Calculated properties

[DFT (LDA)] In6Ga2Te6SeS [P1] (remark: doubtful: it includes the strain energy of another functional's geometry): mixing energy relative to In3GaTe3Se and In3GaTe3S in the Cm structure = 0.265 meV per atom